Simulation summary

| crystal | symmetry | system | functional | remark | ΔE_f [eV atom⁻¹] |
|---|---|---|---|---|---|
| Sn8AuPd | C222 | - | revPBE | doubtful: it includes the strain energy of another functional's geometry | -0.12 |
| Li2TaOsO6 | R3 | - | PBEsol | - | -2.04 |
| Ti4S5Se3 | P3m1 | P3m1 order with 25% unlike pairs | rev-vdW-DF2 | doubtful: it includes the strain energy of another functional's geometry | -1.20 |
| CdCo22B6 | Fm-3m | - | PBE | - | -0.10 |
| GaIn2ScO6 | P-6m2 | - | r2SCAN | - | -2.36 |
| In4BAsSb4 | R-3m | - | LDA | - | 0.24 |
| Ga3P2As | Imm2 | - | PET-OMat-S (machine-learned potential) | - | -0.39 |
| Sn3HfO8 | P2 | - | MACE-MPA-0 (machine-learned potential) | - | -2.27 |